First-principles data

1. HfMo₂Si₆ in C222, No. 21: vdW-DF-C09 average volume per atom 14.3 Å³/atom
2. SrPd3PtAg in R3m: GGA-PBEsol K0 130 GPa
3. Ge₂Hf₂NbTa in Immm, No. 71: HISS average volume per atom 18.1 Å³/atom
4. NbW in Fd3̄m, No. 227, -3% strain along [001], no Poisson relaxation: r²SCAN softest optical mode frequency at q = 0 (negative if unstable) 177.2 cm-1